Calculated properties

Formula & System & Method & Remark & log10 k_ads→TS (k in s⁻¹) at 100 °C & log10 k_ads→TS (k in s⁻¹) at 200 °C & log10 k_ads→TS (k in s⁻¹) at 300 °C & log10 k_ads→TS (k in s⁻¹) at 400 °C \\
\hline
hydroxylated α-cristobalite SiO2(101) with 4.9 single silanols per nm² & reaction O-Sc(C5H5)2* + O3 → O-Sc(C5H5)(C5H5O3)* (oxidant's insertion; following O-H* + ScCp3 → O-Sc(C5H5)2* + CpH; the grafted Sc is bonded to one O and one OH of the surface), 1.63 nm² supercell & transition-state theory on HSE06-D3(BJ)//r²SCAN+rVV10 & not checked against measurements; its electronic state is in doubt; one determinant describes ozone poorly & 9.1 & 9.7 & 10.1 & 10.3 \\